PET-MAD-S 1.6 (machine-learned potential) gives Pb6S5Se [C2/m] an average volume per atom of 27.2 Å^3/atom.